Simulation summary

Task: estimate the B1WC result for KNaLiLaI<sub>6</sub> (space group R3).
Answer: calculated band gap 4.59 eV

Q: What does DFT-HSE06 give for the (001) surface of La4YSe5 (space group I4/m) (11.9 Å film) (remark: doubtful)?
A: The density of states within about 0.2 eV of the Fermi level is 0.460 states/eV per atom.

Q: What does SevenNet-0+D3(BJ) (machine-learned potential) give for Ga<sub>4</sub>AlBAs<sub>4</sub>Sb<sub>2</sub> (space group Cm)?
A: The volume is 22.5 Å³/atom.

Task: estimate the MACE-MPA-0 (machine-learned potential) result for Ba<sub>2</sub>Sn<sub>3</sub>O<sub>8</sub> (110) (space group C2/m) (17.1 Å film).
Answer: surface energy 0.76 J/m2

Q: What does DFT (LDA) give for Ge<sub>2</sub>Sb<sub>2</sub>SeTe<sub>4</sub> (010) (space group Cm) (11.8 Å film) (remark: doubtful: it includes the strain energy of another functional's geometry)?
A: The surface energy is 0.36 J/m2.

Q: What does PET-OMat-S (machine-learned potential) give for Mn<sub>6</sub>Fe<sub>2</sub>Co<sub>3</sub>Ge (space group Amm2)?
A: The formation energy is -0.03 eV/atom.

Task: estimate the PET-OMAD-S (machine-learned potential) result for sodium incorporated on the strontium sublattice in Sr<sub>2</sub>Zn<sub>7</sub>Al (space group C222) (1 in 6).
Answer: substitution energy 1.44 eV

Task: estimate the DFT (LDA) result for NaBH<sub>3</sub> (010) (space group P-1) (12.7 Å film).
Answer: ionization potential 4.96 eV

Task: estimate the PET-MAD-S 1.6 (machine-learned potential) result for HgBi<sub>2</sub> (10-10) (space group P-3m1) (3.9 Å film).
Answer: surface energy 0.33 J/m2

Task: estimate the BEEF-vdW result for a neutral Sn-on-S antisite (site 2 of 2) in Sn3PS4F3 (space group R3) (33-atom cell, from the pure elements) (remark: doubtful: it includes the strain energy of another functional's geometry).
Answer: formation energy 2.19 eV

Q: What does RPA@r2SCAN give for ordered Hf<sub>0.5</sub>Zr<sub>0.5</sub>W<sub>2</sub> (space group F-43m)?
A: The formation energy is -0.11 eV/atom.

Q: What does r2SCAN+SOC give for a neutral Pt vacancy (site 5 of 5) in Ru2Pt5AgAl7 (space group Cm) (45-atom cell, from the pure elements) (remark: doubtful: it includes the strain energy of another functional's geometry)?
A: The formation energy is 2.90 eV.